First-principles data

Formula, Space group, Functional, E_form [eV/atom]
ordered K0.5Na0.5Zn0.5Cd0.5Sb0.5As0.5, No. 156, DFT (LDA), -0.35